formula	case	theory	vacuum work function [eV]
B1 scandium monoselenide(1 1 0) surface	film thickness 15.3 Å	r2SCAN	3.07